Simulation summary

shorted metal-ferroelectric-metal structure of Pca2_1 Hf0.5Zr0.5O2(111) with N-terminated WN(0001) as top and bottom electrodes, ferroelectric: ordered alloy, 6 cation layers, single domain, electrodes: NiAs-type WN strained to the ferroelectric, interfaces: abrupt, polarization reference: cubic fluorite by RPBE on r²SCAN+rVV10 geometries (remark: not checked against measurements; an electrode reconstructed) → out-of-plane electric field in the film (negative if it opposes the polarization) 3.8 MV/cm
short-circuited TiN(111)/Al0.67Sc0.33N(0001)/TiN(111) capacitor with a wurtzite film and Ti-terminated electrodes, 12-cation-plane alloy slab with ordered zigzag chains of the minor cation, TiN in the NaCl structure epitaxially strained to the slab, atomically abrupt contacts, no domain walls by PBEsol on r²SCAN+rVV10 geometries (remark: not checked against measurements; the electrode is strained by up to 5.6%) → out-of-plane electric field in the film (negative if it opposes the polarization) 3.5 MV/cm
(001)-oriented polar orthorhombic Hf0.5Zr0.5O2 (space group Pca2_1) between short-circuited (110)-oriented tungsten electrodes, 8 cation monolayers of ordered alloy, misfit taken up by straining the bcc W, abrupt interfaces, no domain walls, 1/2 ML of F added at the top interface (ML = one per outermost cation), downward polarization referred to cubic fluorite by LDA on r²SCAN+rVV10 geometries (remark: not checked against measurements) → out-of-plane electric field in the film (negative if it opposes the polarization) 2.2 MV/cm